First-principles data

AgAuO2 (P21/c) by DFT-HSE06 -> formation energy from the elements -0.05 eV per atom
Ag₂BeSnS₄ (I4̄2m, No. 121) by DFT-r2SCAN -> formation energy from the elements -0.51 eV per atom
MgGe(BO₃)₂ (R3̄, No. 148) by r2SCAN+U -> formation energy from the elements -2.57 eV per atom
Ag₂HgSiO₄ (Pmn2₁, No. 31) by DFT-r2SCAN -> formation energy from the elements -1.23 eV per atom
Tl6PbI8 (Fm-3m) by r2SCAN+rVV10 -> formation energy from the elements -0.70 eV per atom
Fe3Co4Si (I4/mmm) by DFT-r2SCAN -> formation energy from the elements -0.30 eV per atom
Ca3Al2O6 (P1) by DFT-r2SCAN -> formation energy from the elements -3.23 eV per atom [lab value: Ca3Al2O6 (Pa-3): formation enthalpy = -3584.9 kJ/mol (298 K)]
Ta₅Ga₃B (P6₃/mcm, No. 193) by DFT-r2SCAN -> formation energy from the elements -0.50 eV per atom
Sc₇Mo₁₂TcO₄₈ (P1, No. 1) by DFT-r2SCAN -> formation energy from the elements -2.57 eV per atom
FeVTe₂ (P3̄m1, No. 164) by DFT-r2SCAN -> formation energy from the elements -0.27 eV per atom
SmRuGe (P4/nmm) by DFT-r2SCAN -> formation energy from the elements -0.75 eV per atom
MgBe₇Ge₈As₄P₁₂ (P1, No. 1) by r2SCANh -> formation energy from the elements -0.31 eV per atom
Nb₂NiS₅ (Cmcm, No. 63) by r2SCAN+rVV10 -> formation energy from the elements -1.04 eV per atom
Ti₆PtSb (Pm3̄, No. 200) by DFT-r2SCAN -> formation energy from the elements -0.56 eV per atom
Mg₂In₂Se₄S (P3̄m1, No. 164) by DFT-HSE06 -> formation energy from the elements -1.00 eV per atom
Mn₂V₃O₈ (C2/m, No. 12) by DFT-HSE06 -> formation energy from the elements -2.42 eV per atom